Simulation summary

harmonic transition-state theory on rev-vdW-DF2 run on the reaction cyclo[CH(SiI3)CHCHCHCH]* → cyclo[CH(SiI2)CHCHCHCH]* + I* on Si-terminated CoSi2(111) (remark: this method missed its lab check on barriers) finished: log10 of the forward rate coefficient in s⁻¹ at 200 °C = 6.5, log10 of the forward rate coefficient in s⁻¹ at 300 °C = 7.8, log10 of the forward rate coefficient in s⁻¹ at 400 °C = 8.7, log10 of the reverse reaction rate per site in s⁻¹ at unit coverages and 300 °C = -2.4, base-10 logarithm of the reactive sticking coefficient at 300 °C = -2.5
r²SCAN ΔSCF on r²SCAN+rVV10 geometries run on bare Al(111), surface Al atom (bonded to 5 Al, and to Cl and Mo of the adsorbate; 1.4 Å above the adsorbate-free surface's top heavy atom; one of 3 alike) beside the adsorbed product of the step MoCl4* → MoCl3* + Cl* (earlier: MoCl5 dissociates at its bond to Cl), coverage 0.91 per nm² (remark: its lab check passed, but had no case like this; the product may have lower forms) finished: Fermi-referenced Al 2p3/2 XPS binding energy calibrated to a single measured peak = 73.05 eV, Al 2p3/2 binding energy shift relative to the substrate peak = 0.40 eV, Al 2p3/2 initial-state shift vs. the substrate line = 0.27 eV, ΔBE_final(Al 2p3/2) vs. substrate peak = 0.13 eV
r²SCAN+rVV10 on rev-vdW-DF2 geometries run on hydroxyl-terminated α-Al2O3(0001) (bridging OH, 15.3 nm⁻²), ordered monolayer of the silanetriol C11H26O4Si (O-H* + R-Si(OH)3 → O-Si(OH)2R* + H2O, R = 11-hydroxyundecyl), areal density 5.11 nm⁻², 1-molecule supercell (remark: not checked against measurements; the silanes aren't cross-linked) finished: average reaction energy per adsorbate (uncoated surface and gas as reference, negative = favourable) = -0.88 eV
DD-PBE0 on HSE06 geometries run on diamond cubic Si [Fd-3m], vacancy of Si next to interstitial Li, charge +1, spin 1, about Cs symmetry, nucleus: Si with 4 Si at 2.35 to 2.36 Å, 3.66 Å from the atom with the most spin, mean of 2 alike finished: Voronoi spin population of the atom = 0.034 electrons
PBE0-D3(BJ)//ωB97X-D3(BJ) run on gas-phase dissociation SiMe3(OMe) → SiMe3 + OCH3 (remark: not checked against measurements) finished: energy required to break the bond at T = 0 K = 4.73 eV
HSE06 hybrid DFT run on wurtzite AlN with Mg on 6.25% of the cation sites and Mo on 2.08% of the cation sites, stress-free, one quasi-random Al44Mg3MoN48 cell (remark: not checked against measurements) finished: unit-cell parameter a = 3.130 Å, cell length c = 4.982 Å
DD-r²SCAN run on HfZrO4 [No. 7], Al–H defect pair (Al_Zr–H_i), ordered phase of the alloy, minimum-energy defect configuration at each q (remark: not checked against measurements) finished: relaxation volume ΔV_rel of the -2 charge state, Fermi energy at the valence band edge = 1.1 Å^3, relaxation volume in charge state -2 with the Fermi level at the conduction band minimum = -3.2 Å^3, dE_f/dε_∥ ((001) biaxial strain, tension positive, charge state -2, EF = E_VBM) = 56 meV/%, linear coefficient of E_f(ε) for uniaxial stress in the [100] direction, ε > 0 in tension, charge state -2, εF at the VBM = 18 meV/%
r²SCAN-D4//ωB97X-D3(BJ) run on gas-phase negative ion formation via e⁻ + PFBr → PBr⁻ + F (remark: not checked against measurements) finished: thermochemical reaction threshold ΔE(0 K) = 3.61 eV
rev-vdW-DF2//r²SCAN+rVV10 run on initially bare TiN(100), after adsorbing 22.4 F per nm², removal of one surface atom as NF3(g), 0.71 nm² cell (remark: not checked against measurements; a rebuilt layer, which a real surface needn't reach; an upper bound; the slab may be too thin) finished: E_rem, lowest value among the sites found, any ligands sourced from the surface = 11.74 eV
PW6B95-D3(BJ)//ωB97X-D3(BJ) run on gas-phase ligand-exchange reaction MoOCl4 + AlH(CH3)2 → MoH(O)Cl3 + Al(CH3)2Cl (remark: not checked against measurements; a lower saddle may exist) finished: TS enthalpy at 298 K relative to separated reactants (singlet pathway, step 2 of 2) = -114.1 kJ/mol
r2SCAN meta-GGA run on a-In-Ga-Zn-O (In:Ga:Zn = 2:3:1) containing an O_i defect, charge -1, with O bonded to Zn at 1.94 Å, Ga at 2.10 Å, In at 2.19 Å (remark: a learned potential made the glass; a lower form of another sort isn't counted) finished: atoms-in-molecules (AIM) charge on that oxygen atom = -1.05 e
PBEsol on r²SCAN+rVV10 geometries run on t-HfO2 (101) slab in vacuum (P42/nmc, 6 cation layers), indexed using lattice constants 3.6 × 3.6 × 5.2 Å, uncoated, 1 V_O and 2 Hf-site La per lateral cell of 45 Å², dopants confined to the second cation plane from the top (remark: the same calculation in r2SCAN+rVV10 missed its lab check; the doped film is only metastable; includes the doped film's leaving its phase with the dopants in the middle) finished: E_seg(La) relative to mid-slab sites (negative if the segregated site is preferred) = 0.114 eV per La
PBEsol ΔSCF on r²SCAN+rVV10 geometries run on HfO2 (amorphous, bare surface), surface O atom (bonded to 2 Hf; 0.4 Å below the surface's top heavy atom; one of 2 alike) (remark: its lab check passed, but had no case like this; one small patch, and a learned potential made the glass) finished: binding energy Eb of the oxygen 1s level with respect to the vacuum level on a scale anchored to one measured peak = 535.53 eV, O 1s binding energy shift relative to the substrate peak = -0.24 eV
PBE0-D3(BJ) run on gas-phase reaction Ir(Me-amd)(cod) → Ir(cod) + Me-amd, Me-amd: N,N'-dimethylacetamidinato, cod: 1,5-cyclooctadiene finished: minimum Ir-N distance to the leaving ligand in the reactant = 2.069 Å, upper end of the range of Ir–N distances to the leaving ligand in the optimized reactant structure = 2.073 Å, overall Wiberg-Mayer bond order between the leaving ligand and the rest of the complex = 0.87, net Bader charge on the leaving group in the reactant = -0.44 e, De to unrelaxed fragments = 517 kJ/mol
r²SCAN+rVV10 run on β-Si3N4(0001) with 6.0 NH2/nm² and 6.0 NH/nm², band of the C-H stretch of CH3 bonded to N (the higher in wavenumber of 2 such; 2 modes per cell) at the reacting site after the step N-H* + SiMe3(NMe2) → N-SiMe2(NMe2)* + CH4, computational cell 1.5 nm² in area (remark: the product may have lower forms) finished: average length of the bonds undergoing the stretching vibration = 1.099 Å, axial component of the bond's Cartesian interatomic force constant = 28.0 eV/Å²
r²SCAN+rVV10 run on polar orthorhombic (Pca21) ZrO2 with Si on 6.25% of the cation sites, (111) film, -1% biaxial strain, Zr30Si2O64 SQS cell, homogeneous polarization switching via the tetragonal phase (remark: not checked against measurements; the reversed state isn't stable) finished: Eb to reach the tetragonal phase = 6.5 meV per formula unit
r²SCAN+rVV10 on rev-vdW-DF2 geometries run on bare (0001)-oriented ruthenium surface, ordered monolayer of the phosphonic acid C10H6F17O3P (R-PO(OH)2 → RPO3* + H2, R = 1H,1H,2H,2H-perfluorodecyl), areal density 2.27 nm⁻², 1-molecule supercell (remark: not checked against measurements) finished: average reaction energy per adsorbate (uncoated surface and gas as reference, negative = favourable) = -2.60 eV, WF of the uncoated surface = 5.16 eV
harmonic transition-state theory on r²SCAN+rVV10//rev-vdW-DF2 run on cyclo[CH(SiI)CHCHCHCH](a) → cyclo[CH(Si)CHCHCHCH](a) + I(a) step on a TaSi2(10-12) slab with Si termination (remark: the same calculation in rev-vdW-DF2 missed its lab check on barriers; the surface itself rearranges; the barrier may be too low, as DFT didn't follow the whole path) finished: log10 of the reverse reaction rate per site in s⁻¹ at unit coverages and 300 °C = 6.0
r2SCAN meta-GGA run on TiC [No. 225], cleavage fracture on (311) planes, cleavage between adjacent C and Ti planes spaced 0.65 Å apart (remark: r2SCAN probably overstates the clean faces' magnetism) finished: largest site magnetic moment with the two halves pulled rigidly apart by 1.9 Å = 0.31 Bohr magnetons, largest site magnetic moment with the two halves pulled rigidly apart by 2.6 Å = 0.46 Bohr magnetons, largest site magnetic moment with the two halves pulled rigidly apart by 3.6 Å = 0.56 Bohr magnetons, largest local moment μ_max in the unrelaxed, widely separated halves = 0.65 Bohr magnetons
DD-PBE0 on HSE06 geometries run on zinc-blende SiGe, N incorporated on the Si sublattice, an ordered alloy, charge 0, spin 1/2, about Td symmetry, nucleus: Ge with 1 N at 2.13 Å and 3 Si at 2.44 Å, with the most spin, mean of 4 alike (remark: the isotropic part lacks core polarization) finished: isotropic ⁷³Ge hyperfine constant = -35.3 MHz, anisotropic ⁷³Ge hyperfine coupling constant b (A∥ = a + 2b) = -3.33 MHz
LAK on r²SCAN geometries run on amorphous InGaZnO4, Zn atom (bonded to 4 O; 3.75 Å from the defect) at an O vacancy holding one H (charge +1; as H on metal; the missing O was bonded to 1 In, 1 Ga and 1 Zn; nearest metals Ga at 1.7 Å, Zn at 2.1 Å, In at 2.3 Å, Zn at 2.8 Å and Zn at 3.0 Å) (remark: such values missed their lab check; a learned potential made the glass) finished: zinc-67 quadrupolar coupling C_Q = 13.0 MHz
HSE06 hybrid DFT run on an O vacancy with 2 La in place of 2 Hf beside it near the interface of amorphous HfO2 on amorphous In3GaZn2O8, 0.1 Å into the amorphous HfO2 from interface 1 (remark: one site in one model; shallow levels aren't counted) finished: most stable defect charge state with the Fermi energy at the amorphous In3GaZn2O8 valence-band edge = 2 e, stable defect charge for the Fermi level at the bottom of the conduction band of amorphous In3GaZn2O8 = 0.00 e
r²SCAN+rVV10//rev-vdW-DF2 run on elementary step cyclo[C(CH)CCHCHCH]* → cyclo[C(CH)CCCHCH]* + H* over Si-terminated IrSi(011) (lattice parameters b < a < c) (remark: the same calculation in rev-vdW-DF2 missed its lab check) finished: forward activation barrier from the adsorbed reactant = 1.40 eV
r²SCAN+rVV10 run on Zn and Hf co-doped wurtzite AlN (8.33% and 8.33% of cation sites, respectively), unstressed single-domain crystal, disorder represented by a single Al40Zn4Hf4N48 quasirandom cell (remark: not checked against measurements) finished: elastic stiffness coefficient c11 (Voigt notation) = 363 GPa, elastic stiffness coefficient c12 (Voigt notation) = 144 GPa, elastic stiffness coefficient c13 (Voigt notation) = 117 GPa, elastic stiffness coefficient c33 (Voigt notation) = 323 GPa, elastic stiffness coefficient c44 (Voigt notation) = 107 GPa
transition-state theory with Eckart tunneling on ωB97M-V//ωB97X-D3(BJ) run on gas-phase ligand-exchange reaction Ir(CH2CHCH2)(CO)3 + BH3 → IrH(CO)3 + BH2CH2CHCH2 (remark: not checked against measurements; a lower saddle may exist) finished: log10 P_rxn (per collision, T = 100 °C, high-pressure limit) = -8.6, log10 P_rxn (per collision, T = 200 °C, high-pressure limit) = -7.4, log10 P_rxn (per collision, T = 300 °C, high-pressure limit) = -6.6, log10 P_rxn (per collision, T = 400 °C, high-pressure limit) = -6.0
LAK on r²SCAN geometries run on 4H-SiC (P63mc) with As on 2.78% of the Si sites (1.3×10²¹ cm⁻³), periodic array of neutral dopants, site beside 4 C (quasi-cubic), at the undoped r2SCAN lattice, site symmetry 3m, no spin-orbit coupling (remark: not checked against measurements; another form is close in energy, and other methods may prefer it) finished: εF − εc = 0.344 eV
scalar-relativistic MP2 run on an isolated pair of neutral Ne and Ta atoms, lowest electronic state found, relative to the separate atoms (remark: not checked against measurements; lacks spin-orbit coupling, which matters here) finished: potential energy of interaction with the atoms 2.4 Å apart = 0.393 eV, potential energy of interaction with the atoms 2.6 Å apart = 0.251 eV, potential energy of interaction with the atoms 2.8 Å apart = 0.156 eV, potential energy of interaction with the atoms 3 Å apart = 0.092 eV
r²SCAN on r²SCAN+rVV10 geometries run on BPSG (Si28B6P4O75 model, Si:B:P = 14:3:2), one Ne atom (remark: not checked against measurements; the glass is a bond-switching model) finished: solution energy at the most stable site (relative to the free gas, negative if bound, median of 5 cells) = -0.06 eV
HSE06 hybrid DFT run on cubic BAs [F-43m], Zn on B's site (remark: this charge state isn't settled) finished: Zn–As nearest-neighbour bond length for charge +1 = 2.24 Å, displacement of Zn from the lattice site in charge state +1 = 0.05 Å
r²SCAN+rVV10//rev-vdW-DF2 run on reaction SiH2N(C(CH3)(NCH3))(CH3)* → SiHN(C(CH3)(NCH3))(CH3)* + H* on Sc/Si-terminated ScSi(010) (axes c < a < b) (remark: not checked against measurements; the program warned about an electronic state) finished: reaction energy at infinite separation of the adsorbed species = -0.26 eV
HISS run on C dangling bond (backed by three C, a C on a Si site of the top layer) with P in place of the C near the interface of SiO2 on the polar faces of 4H-SiC (model 4), at a depth of 1.1 Å in 4H-SiC, measured from interface 1 between its Si face (0001) and SiO2 (remark: one site in one model; the same calculation in HSE06 missed its lab check) finished: thermodynamic transition level ε(+1/0) relative to the 4H-SiC valence band maximum = 1.04 eV
HSE06 (partly with r²SCAN force constants) + T-matrix and Boltzmann transport run on zinc-blende InAs [F-43m], Sn on As's site, charge -1, no free-carrier scattering, 1e20 defects/cm³ (remark: the same calculation in r2SCAN missed its lab check on dopants that give free carriers; the defect's scattering is probably a little low) finished: reduction in lattice thermal conductivity at 300 K = 29 %, added lattice thermal resistivity Δ(1/κL) at 300 K = 15 m K/kW